Compound, Space group, Case, Method, Remark, Result
Nb7B6C3, "Cmmm, No. 65", "relaxed using the r2SCAN functional, a the shortest axis and b the longest", r2SCAN + Boltzmann transport with a constant mean free path, this method missed its lab check; so anisotropic that a polycrystal's value can lie far from the mean, "low-field Hall coefficient R_0 for H ∥ a at T = 295 K -4.80 ×10⁻¹⁰ m³/C; ordinary R_H (B ∥ b, B → 0, 295 K) -7.83 ×10⁻¹⁰ m³/C; R_H (ordinary, B → 0, B ∥ c, T = 295 K, negative if electron-like) -3.30 ×10⁻¹⁰ m³/C; orientationally averaged weak-field ordinary Hall coefficient at 295 K -5.31 ×10⁻¹⁰ m³/C"
Au, Fm-3m, r2SCAN structure, r2SCAN+SOC + Boltzmann transport with a constant relaxation time, the same calculation in r2SCAN missed its lab check on Hall coefficients for a constant mean free path, low-field ordinary Hall constant at 295 K (positive if hole-like) -0.776 ×10⁻¹⁰ m³/C
TiRhSi, "Pnma, No. 62", "r²SCAN meta-GGA geometry, axes labelled c, a, b from longest to shortest", HSE06 + Boltzmann transport with a constant relaxation time, the same calculation in r2SCAN missed its lab check on Hall coefficients for a constant mean free path; a component's sign depends on the scattering that is assumed, "low-field Hall coefficient R_0 for H ∥ a at T = 295 K -0.465 ×10⁻¹⁰ m³/C; ordinary R_H (B ∥ b, B → 0, 295 K) 2.61 ×10⁻¹⁰ m³/C; R_H (ordinary, B → 0, B ∥ c, T = 295 K, negative if electron-like) 0.432 ×10⁻¹⁰ m³/C; orientationally averaged weak-field ordinary Hall coefficient at 295 K 0.858 ×10⁻¹⁰ m³/C"
BaPtAs2, Cmcm, "r2SCAN structure, axes c < a < b", r2SCAN + Boltzmann transport with a constant relaxation time, this method missed its lab check on Hall coefficients for a constant mean free path; so anisotropic that a polycrystal's value can lie far from the mean, "low-field Hall coefficient R_0 for H ∥ a at T = 295 K -3.34 ×10⁻¹⁰ m³/C; ordinary R_H (B ∥ b, B → 0, 295 K) 0.983 ×10⁻¹⁰ m³/C; R_H (ordinary, B → 0, B ∥ c, T = 295 K, negative if electron-like) 7.69 ×10⁻¹⁰ m³/C; orientationally averaged weak-field ordinary Hall coefficient at 295 K 1.78 ×10⁻¹⁰ m³/C"
LuAlSi, "Cmcm, No. 63", "relaxed using the r2SCAN functional, a the shortest axis and b the longest", HSE06 + Boltzmann transport with a constant mean free path, the same calculation in r2SCAN missed its lab check; the mean Hall coefficient's sign depends on the scattering that is assumed; so anisotropic that a polycrystal's value can lie far from the mean, "low-field Hall coefficient R_0 for H ∥ a at T = 295 K -0.006 ×10⁻¹⁰ m³/C; ordinary R_H (B ∥ b, B → 0, 295 K) -0.588 ×10⁻¹⁰ m³/C; R_H (ordinary, B → 0, B ∥ c, T = 295 K, negative if electron-like) 5.46 ×10⁻¹⁰ m³/C; orientationally averaged weak-field ordinary Hall coefficient at 295 K 1.62 ×10⁻¹⁰ m³/C"
YVB4, "Pbam, No. 55", "structure optimized with r2SCAN, axes chosen so that b > a > c", r2SCAN+SOC + Boltzmann transport with a constant mean free path, the same calculation in r2SCAN missed its lab check; so anisotropic that a polycrystal's value can lie far from the mean, "low-field Hall coefficient R_0 for H ∥ a at T = 295 K -27.5 ×10⁻¹⁰ m³/C; ordinary R_H (B ∥ b, B → 0, 295 K) -20.7 ×10⁻¹⁰ m³/C; R_H (ordinary, B → 0, B ∥ c, T = 295 K, negative if electron-like) 19.9 ×10⁻¹⁰ m³/C; orientationally averaged weak-field ordinary Hall coefficient at 295 K -9.46 ×10⁻¹⁰ m³/C"
Rh2Ga9, "P21/c, No. 14", "r²SCAN meta-GGA geometry, axes labelled c, a, b from longest to shortest", PBEsol + Boltzmann transport with a constant mean free path, the same calculation in r2SCAN missed its lab check, orientationally averaged weak-field ordinary Hall coefficient at 295 K 1.19 ×10⁻¹⁰ m³/C
LuRh3C, "Pm-3m, No. 221", relaxed using the r2SCAN functional, r2SCAN+SOC + Boltzmann transport with a constant relaxation time, the same calculation in r2SCAN missed its lab check on Hall coefficients for a constant mean free path; the mean Hall coefficient's sign depends on the scattering that is assumed, low-field ordinary Hall constant at 295 K (positive if hole-like) 89.5 ×10⁻¹⁰ m³/C
ZrIn2, "I41/amd, No. 141", relaxed using the r2SCAN functional, r2SCAN+SOC + Boltzmann transport with a constant relaxation time, the same calculation in r2SCAN missed its lab check on Hall coefficients for a constant mean free path; a component's sign depends on the scattering that is assumed, "low-field Hall coefficient R_0 for H ∥ a at T = 295 K 2.02 ×10⁻¹⁰ m³/C; R_H (ordinary, B → 0, B ∥ c, T = 295 K, negative if electron-like) -2.89 ×10⁻¹⁰ m³/C; orientationally averaged weak-field ordinary Hall coefficient at 295 K 0.386 ×10⁻¹⁰ m³/C"
SrMg, Pm-3m, r2SCAN structure, r2SCAN+SOC + Boltzmann transport with a constant relaxation time, the same calculation in r2SCAN missed its lab check on Hall coefficients for a constant mean free path, low-field ordinary Hall constant at 295 K (positive if hole-like) 1.28 ×10⁻¹⁰ m³/C
ZrNi2, Fd-3m, r2SCAN structure, PBEsol + Boltzmann transport with a constant mean free path, the same calculation in r2SCAN missed its lab check; the lattice has imaginary phonons at 295 K in one or more functionals; the mean Hall coefficient's sign depends on the scattering that is assumed, low-field ordinary Hall constant at 295 K (positive if hole-like) -0.696 ×10⁻¹⁰ m³/C
Ti2InN MAX phase, -, relaxed using the r2SCAN functional, PBEsol + Boltzmann transport with a constant relaxation time, the same calculation in r2SCAN missed its lab check on Hall coefficients for a constant mean free path, "low-field Hall coefficient R_0 for H ∥ a at T = 295 K -10.8 ×10⁻¹⁰ m³/C; R_H (ordinary, B → 0, B ∥ c, T = 295 K, negative if electron-like) -9.58 ×10⁻¹⁰ m³/C; orientationally averaged weak-field ordinary Hall coefficient at 295 K -10.4 ×10⁻¹⁰ m³/C"
B2 LuIr, -, relaxed using the r2SCAN functional, r2SCAN + Boltzmann transport with a constant relaxation time, this method missed its lab check on Hall coefficients for a constant mean free path; the mean Hall coefficient's sign depends on the scattering that is assumed, low-field ordinary Hall constant at 295 K (positive if hole-like) 6.32 ×10⁻¹⁰ m³/C
LaCuSb2, P4/nmm, r2SCAN structure, r2SCAN + Boltzmann transport with a constant relaxation time, "this method missed its lab check on Hall coefficients for a constant mean free path; without dispersion, so weakly bound layers or chains may lie too far apart; the mean Hall coefficient's sign depends on the scattering that is assumed; so anisotropic that a polycrystal's value can lie far from the mean", "low-field Hall coefficient R_0 for H ∥ a at T = 295 K -3.96 ×10⁻¹⁰ m³/C; R_H (ordinary, B → 0, B ∥ c, T = 295 K, negative if electron-like) 1.17 ×10⁻¹⁰ m³/C; orientationally averaged weak-field ordinary Hall coefficient at 295 K -2.25 ×10⁻¹⁰ m³/C"
CsCl-type LiPd, Pm-3m, r2SCAN structure, r2SCAN + Boltzmann transport with a constant relaxation time, this method missed its lab check on Hall coefficients for a constant mean free path, low-field ordinary Hall constant at 295 K (positive if hole-like) -1.45 ×10⁻¹⁰ m³/C
Li9Al4, "C2/m, No. 12", "r2SCAN-relaxed structure, b < c < a", LAK + Boltzmann transport with a constant mean free path, the same calculation in r2SCAN missed its lab check; a component's sign depends on the scattering that is assumed, orientationally averaged weak-field ordinary Hall coefficient at 295 K -0.887 ×10⁻¹⁰ m³/C
Sn4P3, R-3m, r2SCAN structure, LAK + Boltzmann transport with a constant mean free path, the same calculation in r2SCAN missed its lab check; the mean Hall coefficient's sign depends on the scattering that is assumed, "low-field Hall coefficient R_0 for H ∥ a at T = 295 K 2.32 ×10⁻¹⁰ m³/C; R_H (ordinary, B → 0, B ∥ c, T = 295 K, negative if electron-like) 3.70 ×10⁻¹⁰ m³/C; orientationally averaged weak-field ordinary Hall coefficient at 295 K 2.78 ×10⁻¹⁰ m³/C"
Hf2GaSb3, "P-4m2, No. 115", relaxed using the r2SCAN functional, r2SCAN + Boltzmann transport with a constant mean free path, this method missed its lab check; the mean Hall coefficient's sign depends on the scattering that is assumed; so anisotropic that a polycrystal's value can lie far from the mean, "low-field Hall coefficient R_0 for H ∥ a at T = 295 K 1.25 ×10⁻¹⁰ m³/C; R_H (ordinary, B → 0, B ∥ c, T = 295 K, negative if electron-like) 2.24 ×10⁻¹⁰ m³/C; orientationally averaged weak-field ordinary Hall coefficient at 295 K 1.58 ×10⁻¹⁰ m³/C"
rhombohedral Ni3Se2, R32, r2SCAN structure, HSE06 + Boltzmann transport with a constant relaxation time, the same calculation in r2SCAN missed its lab check on Hall coefficients for a constant mean free path, "low-field Hall coefficient R_0 for H ∥ a at T = 295 K -2.12 ×10⁻¹⁰ m³/C; R_H (ordinary, B → 0, B ∥ c, T = 295 K, negative if electron-like) -2.02 ×10⁻¹⁰ m³/C; orientationally averaged weak-field ordinary Hall coefficient at 295 K -2.08 ×10⁻¹⁰ m³/C"
Nb4CoP, P4/mcc, r2SCAN structure, PBEsol + Boltzmann transport with a constant relaxation time, the same calculation in r2SCAN missed its lab check on Hall coefficients for a constant mean free path; the mean Hall coefficient's sign depends on the scattering that is assumed, "low-field Hall coefficient R_0 for H ∥ a at T = 295 K -2.35 ×10⁻¹⁰ m³/C; R_H (ordinary, B → 0, B ∥ c, T = 295 K, negative if electron-like) 1.28 ×10⁻¹⁰ m³/C; orientationally averaged weak-field ordinary Hall coefficient at 295 K -1.14 ×10⁻¹⁰ m³/C"
B33 HfPt, -, "relaxed using the r2SCAN functional, a the shortest axis and b the longest", LAK + Boltzmann transport with a constant mean free path, the same calculation in r2SCAN missed its lab check; the lattice has imaginary phonons at 295 K in one or more functionals, "low-field Hall coefficient R_0 for H ∥ a at T = 295 K -1.40 ×10⁻¹⁰ m³/C; ordinary R_H (B ∥ b, B → 0, 295 K) -0.481 ×10⁻¹⁰ m³/C; R_H (ordinary, B → 0, B ∥ c, T = 295 K, negative if electron-like) -0.152 ×10⁻¹⁰ m³/C; orientationally averaged weak-field ordinary Hall coefficient at 295 K -0.677 ×10⁻¹⁰ m³/C"
BaNi2Al9, P6/mmm, r2SCAN structure, r2SCAN+SOC + Boltzmann transport with a constant relaxation time, the same calculation in r2SCAN missed its lab check on Hall coefficients for a constant mean free path; a component's sign depends on the scattering that is assumed, "low-field Hall coefficient R_0 for H ∥ a at T = 295 K 5.28 ×10⁻¹⁰ m³/C; R_H (ordinary, B → 0, B ∥ c, T = 295 K, negative if electron-like) 4.00 ×10⁻¹⁰ m³/C; orientationally averaged weak-field ordinary Hall coefficient at 295 K 4.85 ×10⁻¹⁰ m³/C"
SrRu2Ge2, I4/mmm, r2SCAN structure, r2SCAN + Boltzmann transport with a constant relaxation time, this method missed its lab check on Hall coefficients for a constant mean free path; the mean Hall coefficient's sign depends on the scattering that is assumed, "low-field Hall coefficient R_0 for H ∥ a at T = 295 K -5.42 ×10⁻¹⁰ m³/C; R_H (ordinary, B → 0, B ∥ c, T = 295 K, negative if electron-like) 11.0 ×10⁻¹⁰ m³/C; orientationally averaged weak-field ordinary Hall coefficient at 295 K 0.069 ×10⁻¹⁰ m³/C"
Pt2Ga, Pmma, "r2SCAN structure, axes b < c < a", r2SCAN + Boltzmann transport with a constant mean free path, this method missed its lab check, "low-field Hall coefficient R_0 for H ∥ a at T = 295 K -13.8 ×10⁻¹⁰ m³/C; ordinary R_H (B ∥ b, B → 0, 295 K) -32.0 ×10⁻¹⁰ m³/C; R_H (ordinary, B → 0, B ∥ c, T = 295 K, negative if electron-like) 11.1 ×10⁻¹⁰ m³/C; orientationally averaged weak-field ordinary Hall coefficient at 295 K -11.5 ×10⁻¹⁰ m³/C"